Simulation summary

| compound | symmetry | method | result |
|---|---|---|---|
| AgCr3O8 | C2/m, no. 12 | r2SCAN+U | density 4.07 g/cm³; energy above competing phases -17 meV/atom |
| BaAgSn | P63/mmc | DFT-r2SCAN | density 6.54 g/cm³; energy above competing phases 23 meV/atom; cohesive energy 3.26 eV/atom; states at Fermi level 0.20 per eV per atom |